With LDA, we obtain for the (110) surface of lithium silver germanide Li2AgGe (Fm-3m, cubic) (4.4-Å-thick slab) (remark: doubtful: it includes the strain energy of another functional's geometry) a surface energy of 0.82 J/m2.

With PBEsol, we obtain for Te_Se^{0} (site 1 of 3) in a sheet of InSb3Se3Te3 (20-atom supercell) (remark: doubtful) an ionization energy of 5.34 eV.

Calculations on Al4PSb3 (Pmm2, orthorhombic) with PBEsol yield a volume of 26.8 Å³/atom.

With PBEsol, we obtain for Bi substituting for Ti in Pb2NbTiO6 (P4/mmm) (1 in 4) a density of states within about 0.4 eV of the Fermi level of 0.221 states/eV per atom.